Simulation summary

SnSi7 (P-4m2) | LAK | V/N: 22.1 Å³/atom
Y3Ru2Au (P4/mmm), +3% uniaxial strain along [100], other dimensions held | PBEsol | DOS within ~0.2 eV of EF: 0.541 states/eV per atom | ΔE vs. the undeformed cell: 10.40 meV atom⁻¹ | uniaxial stress (+ tensile, − compressive): 5.305 GPa
Li3Ga (Fm-3m), under biaxial strain of -3.6% in the (110) plane | WC | DOS within ~0.2 eV of EF: 0.382 states/eV per atom | Fermi velocity averaged over the Fermi surface: 8.200 10⁵ m/s
CaZrGeO5 (C2/c), under biaxial strain of +1.6% in the (001) plane | PBEsol | static k value: 24.5
Rb3YBr6 (R-3) | LDA | heat of formation: -2.25 eV/atom
MgIr2In (Fm-3m) | PET-OMAD-S (machine-learned potential) (remark: without LO-TO splitting) | highest phonon wavenumber at q = 0 (without LO–TO splitting): 299 cm-1
Tl2VF6 (Fm-3m), uniaxially strained by +1.6% along [111] | MACE-MPA-0 (machine-learned potential) | lowest optical-branch frequency at the BZ center (negative for an imaginary mode): -27.76 cm-1
In2SeBr6 (I4/m) | LDA | incompressibility: 27 GPa
NiO2F2 (P-1), +1.2% uniaxial strain along [010] | HISS | calculated lowest direct band-gap energy E_dir: 2.700 eV
TiTa2Cr (P4/mmm) | LDA (remark: without LO-TO splitting) | highest phonon wavenumber at q = 0 (without LO–TO splitting): 256 cm-1
NbAgCo4 (F-43m), constrained to the NbAgCu4 lattice | PBEsol | nearest-neighbor distance averaged over all atoms: 2.540 Å | mean Co-site bond distance (CN = 6): 2.403 Å
LiInS2 (P3m1) | AM05 | lowest optical-branch frequency at the BZ center (negative for an imaginary mode): 108.6 cm-1